| Crystal | Theory | Ea relative to separately adsorbed reactants [eV] |
|---|---|---|
| surface reaction CH3C(CH)(O)O(ads) + O(ads) → CH3C(C)(O)O(ads) + OH(ads) on Ir(100) | RPBE//rev-vdW-DF2 | 0.81 |